AsHfNbP (P63mc), on the lattice of HfZrAsP
functional: LDA
mean density of states in a window of roughly ±0.2 eV centred on E_F: 0.491 states/eV per atom

Cs3CuF6 (P-1), at 4 GPa
functional: HSE06
lowest zone-centre optic mode frequency (negative when imaginary): 40.01 cm^-1

MgS3Sn (R-3)
functional: r2SCAN+D3(BJ)
effective mass of electrons: 0.67 m₀

Pb3Se4Sr (Cmmm)
functional: PET-MAD-S 1.6 (machine-learned potential)
remark: without LO-TO splitting
highest Γ-point phonon frequency: 149 cm^-1

CrSe4Te2W2 (P3m1), -2.4% uniaxial strain along [0001]
functional: r²SCAN
remark: not the ground state; doubtful
theoretical lowest direct bandgap: 0.722 eV

MgTe2Zn (R3m), +0.75% biaxial strain in the (0001) plane
functional: DD-r2SCANH
theoretical lowest direct bandgap: 2.519 eV

Nb4C3 (I4/mmm), on the lattice of W4C3
functional: PBEsol
mean density of states in a window of roughly ±0.2 eV centred on E_F: 0.400 states/eV per atom

AuCuIn2Te4 (I-42m)
functional: WC
formation energy from the elements: -0.2 eV per atom

Sr2TeBr2 (C2/m)
functional: PBEsol+D3
mean atomic volume: 34 A^3/atom

Ag2InAlS2Se2 (C2)
functional: M06-2X
theoretical lowest direct bandgap: 4.549 eV

Mg4LaZn (P4/mmm)
functional: PBEsol
lowest zone-centre optic mode frequency (negative when imaginary): 69.47 cm^-1

AlGa2In2Sb5 (R3m)
functional: HSE12
theoretical VBM–CBM gap: 0.5 eV

Hf2SSe5Zr (Cm)
functional: MACE-MPA-0+D3(BJ) (machine-learned potential)
lowest zone-centre optic mode frequency (negative when imaginary): 53.67 cm^-1

Ca2Se4Si (Ama2)
functional: HSE06
theoretical VBM–CBM gap: 3.3 eV

TaRh2 (Cmcm), -3.6% biaxial strain in the (010) plane, other dimensions held
functional: SevenNet-l3i5 (machine-learned potential)
remark: without LO-TO splitting
highest Γ-point phonon frequency: 245 cm^-1

Al5P2As2Bi (R3m)
functional: PET-OMat-S (machine-learned potential)
lowest zone-centre optic mode frequency (negative when imaginary): 38.65 cm^-1